When a missing In atom paired with F replacing O (VIn–FO) in bixbyite In2O3 [Ia-3] (charge -1, spin 1/2, on the In site with 6 O at a mean 2.19 Å, about C1 symmetry, nucleus: In with 6 O at 2.05 to 2.28 Å, 2.28 Å from the atom with the most spin) is calculated with DD-PBE0 on HSE06 geometries (remark: this charge is never the stable one; the isotropic part lacks core polarization), the isotropic hyperfine coupling constant a_iso for ¹¹⁵In is -54.3 MHz and the anisotropic ¹¹⁵In hyperfine interaction constant b (A∥ = a + 2b) is -2.09 MHz.

We ran HSE06 on a missing Ga atom paired with Hf replacing In (VGa–HfIn) in InGaZnO4 [P2/m] (Ga and Zn ordered in rows, charge -1, spin 1/2, on the In site with 6 O at a mean 2.19 Å, about C1 symmetry, nucleus: In with 6 O at 2.13 to 2.22 Å, 4.87 Å from the atom with the most spin) (remark: the isotropic part lacks core polarization) and found that its isotropic hyperfine coupling constant a_iso for ¹¹⁵In is -4.25 MHz and its anisotropic ¹¹⁵In hyperfine interaction constant b (A∥ = a + 2b) is 0.27 MHz.